DFT results

An Y_Hf-N_O pair in o-HfO2 in Pca21 (global-minimum configuration found for each charge state) was studied in DD-r2SCAN (remark: the supercell may bias an open shell's anisotropy; not checked against measurements), where its gradient of formation energy against tensile biaxial strain, (001) plane, charge +1, p-type limit (EF at VBM) equals -215 meV/% and its dE_f/dε (uniaxial stress ∥ [100], tensile ε > 0, q = +1, EF = E_VBM) equals -16 meV/%.

Within r²SCAN, a Cl_O-Ca_Al pair in alpha-Al2O3 (global-minimum configuration found for each charge state) (remark: the supercell may bias an open shell's anisotropy; not checked against measurements) is found to have a gradient of formation energy against tensile biaxial strain, (001) plane, charge +2, p-type limit (EF at VBM) of -473 meV/%, a strain sensitivity of the defect formation energy under [100] uniaxial tensile stress, signed minimum over orientations (q = +2, Fermi level at VBM) of -208 meV/% and a formation energy change per unit tensile strain under [100] uniaxial stress, highest value over orientations, q = +2, EF at the valence band maximum of -108 meV/%.

Within DD-r2SCAN, a F_i-Ge_Si pair in low quartz (SiO2) (global-minimum configuration found for each charge state) (remark: the supercell may bias an open shell's anisotropy; not checked against measurements) is found to have a slope of the defect formation energy versus biaxial strain in the (001) plane (tensile positive) for charge state 0 of -35 meV/%, a lowest slope of formation energy vs. tensile strain among defect orientations, uniaxial stress along [100], charge 0 of -16 meV/% and a maximum ∂E_form/∂ε over orientations, uniaxial tension along [100] with lateral relaxation, charge state 0 of -12 meV/%.